Computed values

compound & space group & case & theory & remark & result \\
\hline
a-InGaZnO (In:Ga:Zn = 2:1:3) & - & Zn atom (bonded to 4 O at 1.93 to 1.99 Å), defect-free, quenched sample 3 & LAK on r2SCAN geometries & such values missed their lab check; a learned potential made the glass & QCC C_Q for Zn-67 25.7 MHz \\
Ge & - & Co$_{Ge}$ defect, at the measured lattice, charge -2, spin 3/2, about Td symmetry, nucleus: Co with 4 Ge at 2.35 to 2.36 Å, part of the defect and with the most spin & DD-PBE0 on HSE06 geometries & transition-metal guests' couplings missed their lab check; the orbital term is left out, and may be large & ⁵⁹Co isotropic hyperfine parameter a -41.5 MHz; anisotropic ⁵⁹Co hyperfine parameter b (A∥ = a + 2b) 0.00 MHz \\
C impurity in the coherent twin boundary (Σ3 [1$\bar{1}$0](111) symmetric tilt) of FCC Rh & - & interstitial, 5.33 solute atoms per nm² & PBEsol + Landauer transport & the same calculation in r2SCAN missed its lab check on pure metals' clean boundaries; the solute hardly binds there; the solute's site lies off the boundary plane; may not be converged & change in specific resistance relative to the clean grain boundary 0.154 fΩ m²; RA product 0.232 fΩ m²; average reflection probability R 33.8 %; ballistic Landauer conductance per unit area 1.456 ×10¹⁵ S/m² \\
amorphous gallium-zinc oxide (1:2 Ga:Zn) & - & O atom (bonded to 1 Ga and 3 Zn; 2.98 Å from the defect) at an O vacancy (charge 0; the missing O was bonded to 1 Ga and 3 Zn; nearest metals Zn at 1.7 Å, Zn at 1.8 Å, Zn at 1.9 Å, Ga at 3.0 Å and Zn at 3.2 Å) & DFT (r2SCAN) & not checked against measurements; a learned potential made the glass; includes a lasting rearrangement of the glass; with the core hole its sign may differ & O 1s BE shift (initial state only) vs. mean O BE of the defect-free film 0.09 eV; O 1s binding energy shift in the initial-state approximation, relative to the same atom without the defect -0.09 eV \\
wurtzite GaN with Li on 8.33% of the cation sites and Ti on 16.7% of the cation sites & - & stress-free, one quasi-random Ga36Ti8Li4N48 cell & r2SCAN+rVV10 & - & average AIM (Bader) charge of Ga 1.66 e; average AIM (Bader) charge of Ti 2.04 e; average AIM (Bader) charge of Li 0.88 e; average AIM (Bader) charge of N -1.66 e \\
Al$_{4}$Sb$_{3}$As & P$\bar{4}$3m, #215 & Cr$_{Al}$ defect, an ordered alloy, with the pure elements as reservoirs & r2SCAN+rVV10 with HSE06 band edges & not checked against measurements & midgap formation energy 1.59 eV; thermodynamically stable charge state at E$_{F}$ = E$_{VBM}$ + E$_{g}$/2 0.00 e \\
loss of H from Ru(acac)* to give Ru(CH$_{3}$C(O)CHC(CH$_{2}$)O)* and H* on Ru(10$\bar{1}$1) & - & acac: acetylacetonate & harmonic transition-state theory on r2SCAN+rVV10//rev-vdW-DF2 & the same calculation in rev-vdW-DF2 missed its lab check on barriers & common logarithm of the rate constant of the back reaction in s⁻¹ per site, at 300 °C and unit coverages 6.4 \\
amorphous indium-gallium oxide (3:1 In:Ga) & - & Ga atom (bonded to 4 O; 3.20 Å from the defect) at two interstitial H from a split H2 (charge 0; as one H on metal and a hydroxyl; the metals nearest to either H are In at 1.9 Å, In at 2.4 Å, Ga at 2.4 Å, In at 2.5 Å and In at 2.9 Å) & DFT (r2SCAN) & not checked against measurements; a learned potential made the glass; with the core hole its sign may differ & Ga 1s BE shift (initial state only) vs. mean Ga BE of the defect-free film 0.11 eV; Ga 1s binding energy shift in the initial-state approximation, relative to the same atom without the defect -0.06 eV \\
monoclinic HfO2 & P21/c & N on O's site next to Sn on Hf's site, in its lowest form at each charge & DFT (r2SCAN) & the supercell may bias an open shell's anisotropy; not checked against measurements & minimum principal component of the elastic dipole tensor, charge state +2, Fermi level at the valence band maximum (positive for expansion) -1.1 eV; intermediate principal component of the defect elastic dipole in charge state +2, Fermi energy at the valence-band maximum, positive for a defect that expands the host 4.9 eV; largest eigenvalue of the defect force-dipole tensor at charge +2, with the Fermi level at the valence band edge (positive when the defect expands the lattice) 10.1 eV \\
one P atom on free-standing monolayer 1H-MoS2 with O in place of one S of the upper face & - & where it lands from above & r2SCAN+rVV10 & bonds of the sheet break open & net spin magnetisation 1 Bohr magnetons \\
structurally distorted (100)-oriented cubic TaN with a bare surface & - & O atom (bonded to C, and to Ta of the surface) of intact adsorbed acetone, coverage 0.65 per nm² & PBEsol ΔSCF on r2SCAN+rVV10 geometries & its lab check passed, but had no case like this; the thin slab distorts; the surface is metastable, as it has a lower form; the slab is probably too thin, so it may be 0.4 eV off & BE(O 1s) relative to the Fermi edge with single-line experimental calibration 530.77 eV \\
single Al adatom at a close-packed step of fcc Co(100) & - & - & r2SCAN+rVV10 & this method missed its lab check on barriers; the program warned about an electronic state & energy barrier for adatom hops across the upper terrace 0.505 eV; Ehrlich–Schwöbel barrier via hopping (saddle-point energy at the step minus that on the terrace) 0.252 eV; ΔE$_{ES}$ for the exchange mechanism, E$_{TS}$(descent) − E$_{TS}$(terrace) 0.261 eV \\